{"formula": "interstitial Sn inside the layer in free-standing monolayer 1T-SnSe2", "xc": "HSE06", "remark": "depends on the cell's size; the same atoms are lower as another defect; such values missed their lab check", "transition level above valence band (+1/0) [eV]": 1.05, "transition level below conduction band (+1/0) [eV]": 0.47, "transition level relative to the vacuum level (+1/0) [eV]": -5.53}